Calculated properties

Crystal; Symmetry; measured; Theory; Remark; Result
LaScPt2Al; I-4m2, no. 119; -; DFT (r2SCAN); -; "intensity reflection coefficient at 450 nm 33 %; intensity reflection coefficient at 550 nm 51 %; intensity reflection coefficient at 633 nm 51 %; intensity reflection coefficient at 650 nm 52 %"
Sc4Pd2ZnIn; R-3m, no. 166; -; DFT (r2SCAN); -; incompressibility 97 GPa
Ca3WO5Cl2; Pnma, no. 62; -; DFT (r2SCAN); -; "energy above hull (E_hull) 0.0 meV/atom; atomisation energy per atom 5.77 eV atom⁻¹; density 4.11 g cm⁻³; energy of formation including the spin-orbit interaction -2.949 eV atom⁻¹"
Ba6Ni5O15; R32; -; r²SCAN+U; -; m_e* 4.90 m_0
Ta5Nb4Au2; P-1, no. 2; -; DFT (r2SCAN); -; "Ta–Nb nearest-neighbor distance 2.76 Å; first-neighbor distance r(Au–Au) 2.82 Å"
CrV3Se6; R3, no. 146; -; hybrid DFT (HSE06); -; calculated bandgap 0.1 eV
Sc6Mg2ON; Fm-3m, no. 225; -; DFT (r2SCAN); -; "EFG V_zz (Sc) -3.19 ×10²¹ V/m²; Sc-site field-gradient asymmetry parameter 0.00; magnitude of the Sc quadrupole coupling constant 17.0 MHz; frequency of the uppermost Sc NQR line 3.64 MHz; EFG V_zz (Mg) 0.00 ×10²¹ V/m²; EFG V_zz (O) 0.00 ×10²¹ V/m²"
Y5Au; C2/m, no. 12; -; DFT (r2SCAN); -; "average volume of yttrium atoms by Bader partitioning 27.5 Å3; average volume of gold atoms by Bader partitioning 37.4 Å3"
potassium beryllium phosphate; Pna21, no. 33; -; DFT (r2SCAN); -; "C11 74.2 GPa; C12 37.3 GPa; C13 48.5 GPa; C22 129 GPa; C23 29.2 GPa; C33 143 GPa"
ScMgCu4Al2; P4/mmm, no. 123; -; DFT (r2SCAN); -; "intensity reflection coefficient at 450 nm 53 %; intensity reflection coefficient at 550 nm 64 %; intensity reflection coefficient at 633 nm 64 %; intensity reflection coefficient at 650 nm 63 %"
FeSi-type osmium monosilicide; -; density = 13.71 g/cm³ (FeSi type); DFT (r2SCAN); -; "G 88.1 GPa; modulus of elasticity 234 GPa; Poisson's ratio 0.33; density 13.5 g cm⁻³; modulus of hydrostatic compression 224 GPa; universal anisotropy factor A_U 3.9"
Tl2NiInF6; Fm-3m, no. 225; -; r²SCAN+U; -; "energy above hull (E_hull) 129 meV/atom; density 7.37 g cm⁻³; energy of formation including the spin-orbit interaction -2.113 eV atom⁻¹"
Sc2AsP; P63/mmc, no. 194; -; DFT (r2SCAN); -; "3d-projected local density of states at the Fermi level per eV per scandium atom 0.17; 4s-projected local density of states at the Fermi level per eV per arsenic atom 0.00; 4p-projected local density of states at the Fermi level per eV per arsenic atom 0.089; 3p-projected local density of states at the Fermi level per eV per phosphorus atom 0.050"
Ni2(O3)(SO4); Pmn21; -; r²SCAN+U; -; "conduction-band effective mass along c 3.8 m_0; electron effective mass along a 4.5 m_0; electron effective mass along b 27 m_0"
Zr7As2P2; Imm2, no. 44; -; DFT (r2SCAN); -; "plasma frequency 2.41 eV; v_F,rms 3.05 ×10⁵ m/s; interconnect figure of merit ρλ 27.0 ×10⁻¹⁶ Ω m²; min. plasma freq. 1.71 eV; plasma frequency along the direction where it is highest 2.93 eV; resistivity × MFP along the best axis 18.3 ×10⁻¹⁶ Ω m²"
Rb3BiPa2O9; P-3m1, no. 164; -; DFT (r2SCAN); -; E(VB) − E(VB−1) 0.00 eV
TlScSe2; P63/mmc, no. 194; -; r²SCAN+rVV10; -; "conduction-band effective mass parallel to the ab plane 0.80 m_0; conduction-band effective mass along c 2.5 m_0"
CsZnF4; C2/c, no. 15; -; DFT (r2SCAN); -; average volume per atom 16 A^3/atom
CaYRh4; F-43m, no. 216; -; DFT (r2SCAN); -; "plasma frequency 4.54 eV; v_F,rms 4.66 ×10⁵ m/s; interconnect figure of merit ρλ 11.8 ×10⁻¹⁶ Ω m²"
La2Pd3AuGe4; P-4m2, no. 115; -; DFT (r2SCAN); -; "average volume of lanthanum atoms by Bader partitioning 21.8 Å3; average volume of palladium atoms by Bader partitioning 20.2 Å3; average volume of gold atoms by Bader partitioning 22.6 Å3; average volume of germanium atoms by Bader partitioning 17.8 Å3"
ScNb; P21/m, no. 11; -; DFT (r2SCAN); -; "imaginary part of the interband dielectric function at 0.5 eV 50; imaginary part of the interband dielectric function at 0.75 eV 51; imaginary part of the interband dielectric function at 1 eV 37; imaginary part of the interband dielectric function at 1.25 eV 35; imaginary part of the interband dielectric function at 1.5 eV 43; imaginary part of the interband dielectric function at 2 eV 32"
La2Au3As3; P63/mcm, no. 193; -; r²SCAN+rVV10; -; "colour parameter L* 76; CIELAB red-green coordinate a* 0.00; CIELAB b* 7; chroma in the CIE L*a*b* colour space 7"
AgAsSeS; Pm, no. 6; -; DFT (r2SCAN); -; electronic DOS at the Fermi energy 0.008 per eV per atom
MgIr2Ga3; Cmmm; -; DFT (r2SCAN); -; "per-atom electron population of the occupied Ir(5d) states 8.2; barycentre of the filled part of the Ir 5d band referenced to the Fermi energy -3.47 eV; per-atom electron population of the occupied Ga(4s) states 1.1; barycentre of the filled part of the Ga 4s band referenced to the Fermi energy -7.60 eV; per-atom electron population of the occupied Ga(4p) states 2.1; barycentre of the filled part of the Ga 4p band referenced to the Fermi energy -4.43 eV"
Pu(IO3)4; P42/n, no. 86; -; r²SCAN+rVV10; -; "magnitude of the Pu spin magnetic moment with spin-orbit coupling 3.48 μ_B; total m_s (with SOC) 3.85 μB per formula unit"
MnRh5Ga4; P4/mmm, no. 123; -; DFT (r2SCAN); -; "imaginary part of the interband dielectric function at 3 eV 12; imaginary part of the interband dielectric function at 5 eV 6.3"
La2Y2In; R-3m, no. 166; -; DFT (r2SCAN); metallic, and in good metals electrons carry most of the heat; "B/G ratio 1.73; longitudinal elastic wave velocity (v_l) 3.41 km/s; v_t 1.95 km/s; Debye sound velocity v_D 2.17 km/s; Debye temperature 200 K; minimum lattice thermal conductivity κ_min 0.39 W m⁻¹ K⁻¹"
Ba2Au6InGa; C2/m; -; DFT (r2SCAN); -; "unscreened plasma energy of the conduction electrons 3.43 eV; unscreened plasma energy (minimum over polarisation directions) 2.82 eV; negative of the ratio of the real to the imaginary part of the permittivity at 633 nm 0.51; fraction of incident sunlight absorbed by an opaque specimen 36 %; light transmittance τ_v of a 10 nm layer 32 %; hyperbolic window width 0.00 eV"
RbCuGaF6; C2; -; DFT (r2SCAN); -; "electron effective mass along b 20 m_0; electron effective mass m* along a direction tilted 9° from the reciprocal axis a* 32 m_0"
EuB5O7F3; Cmc21, no. 36; -; DFT (r2SCAN); -; "C11 200 GPa; C12 2.9 GPa; C13 12.5 GPa; C22 84.1 GPa; C23 5.7 GPa; C33 57.8 GPa"
Na4AgPd3O8; C2/m, no. 12; -; hybrid DFT (HSE06); -; "magnitude of the largest Ag magnetic moment within atomic spheres 0.46 μ_B; magnitude of the largest O magnetic moment within atomic spheres 0.13 μ_B"
Ag4SbTe4; C2/m; -; r²SCAN+rVV10; -; "EFG V_zz (Sb) 2.66 ×10²¹ V/m²; Sb-site field-gradient asymmetry parameter 0.73; magnitude of the Sb quadrupole coupling constant 35.0 MHz; frequency of the uppermost Sb NQR line 9.67 MHz"